First-principles data

With r²SCAN, we obtain for hexagonal Al1 Co1 in P6/mmm a magnetization M of 0.68 μB/atom.
Calculations on triclinic Cd2 Pb1 S2 Se1 in P1 with HSE06 yield a softest optical mode frequency at q = 0 (negative if unstable) of 34.22 cm⁻¹.
With PBEsol, we obtain for tetragonal ordered MgSe0.5S0.5 in P4/mmm (superlattice, 3/3 stacking) an average lattice thermal conductivity at 300 K of 6.673 W m-1 K-1, a κ_L perpendicular to c at 300 K of 7.575 W m-1 K-1, a c-axis κ_lat at 300 K of 4.870 W m-1 K-1 and a directionally averaged lattice thermal conductivity at 300 K without isotope scattering of 6.825 W m-1 K-1.
With PBEsol, we obtain for hexagonal Ti in P6/mmm (ε_[0001] = +0.75%, uniaxial) a density of states N(E) averaged over approximately E_F ± 0.2 eV of 0.993 states/eV per atom, an average band velocity magnitude at E_F of 2.378 10⁵ m/s, an energy difference ΔE with respect to the unstrained lattice of 0.664 meV atom⁻¹ and a tension-positive uniaxial stress of 1.751 GPa.
Calculations on SiGe in P-6m2 with GFN1-xTB (tight binding) yield a softest optical mode frequency at q = 0 (negative if unstable) of 49.57 cm⁻¹.
With r²SCAN, we obtain for rhombohedral C4 Ta1 Ti2 W1 in R3m a density of states N(E) averaged over approximately E_F ± 0.2 eV of 0.328 states/eV per atom.
Calculations on tetragonal Cu1 La4 Mg1 in P4/mmm with PET-MAD-S 1.6 (machine-learned potential) (remark: doubtful: it relaxed to a cell whose proportions differ from the given one's by over 8%) yield a softest optical mode frequency at q = 0 (negative if unstable) of 40.38 cm⁻¹.
Calculations on WC-type RuB (+3.6% isotropic strain within the (11-20) plane) with PBEsol yield a density of states N(E) averaged over approximately E_F ± 0.2 eV of 0.290 states/eV per atom, an average band velocity magnitude at E_F of 6.274 10⁵ m/s, an energy difference ΔE with respect to the unstrained lattice of 54.12 meV atom⁻¹ and an average in-plane stress (tensile positive) of 23.03 GPa.
Calculations on Ag2CdSiSe3Te in Cm (+3% biaxial strain in the (100) plane) with PET-OMAD-S (machine-learned potential) yield a softest optical mode frequency at q = 0 (negative if unstable) of 30.18 cm⁻¹.
Calculations on hexagonal P1 Pd1 Zr1 in P-62m with vdW-DF-C09 yield an average volume per atom of 15.8 Å³ per atom.
Calculations on Zr2RuSi2 in Immm (+0.5% uniaxial strain along [001]) with r²SCAN yield a softest optical mode frequency at q = 0 (negative if unstable) of 148.0 cm⁻¹.
Calculations on WAlO4 in C2/m (+1% biaxial strain in the (001) plane) with DD-r²SCANH yield a theoretical minimum direct energy gap of 2.895 eV.